Crystal & Symmetry & System & Theory & Longest Zr bond length in the first coordination shell [Å] & Relative change in the (001) interplanar spacing [%] \\
\hline
ZrCu & Cm & +1% (001) biaxial strain & r2SCAN & 3.379 & -1.139 \\